{"compound": "OH-terminated α-cristobalite SiO2(101) with 4.9 single Si-OH groups per nm²", "system": "band of the bend of CH bonded to two C and Hf (the 5th highest in wavenumber of 7 such; one mode per cell) at the reacting site after the step O-H* + Hf(MeCp)2Me(OMe) → O-Hf(MeCp)Me(OMe)* + MeCpH, cell covering 1.6 square nanometres", "method": "r2SCAN+rVV10", "remark": "not checked against measurements; the product may have lower forms", "I_IR per cell (E ⊥ surface) [km/mol]": 5.8}